Simulation summary

Compound & System & Method & Remark & Result \\
\hline
cyclo[CH2CH2CH2CH2CH2] adsorbed on Sc/Si-terminated ScSi(010) (axes c < a < b) & - & rev-vdW-DF2 & - & longest C-C bond length within the adsorbate 1.55 Å \\
Ru(cyclo[CH2CHCHCHCHCH])(CO)3 adsorbed on Al/Ru-terminated RuAl(110) & - & rev-vdW-DF2 & a ligand is bound by another atom than usual & longest C-C bond length within the adsorbate 1.53 Å; longest C-O bond length within the adsorbate 1.25 Å; Ru-O bond length within the adsorbate 2.35 Å \\
Al(N(CH3)2)2Cp adsorbed on Al/Cu-terminated θ-CuAl2(101) & - & rev-vdW-DF2 & the surface itself rearranges & longest C-C bond length within the adsorbate 1.46 Å; Al-C bond length within the adsorbate 2.17 Å \\
Ni(iPr-dad)2 adsorbed on Al/Ni-terminated NiAl(110) precovered with 0.6 iPr-dad per nm² & 1.64 nm² cell, iPr-dad: 1,4-diisopropyl-1,4-diazabutadiene & rev-vdW-DF2 & - & longest C-C bond length within the adsorbate 1.53 Å; longest Ni-N bond length within the adsorbate 1.89 Å; longest C-N bond length within the adsorbate 1.48 Å \\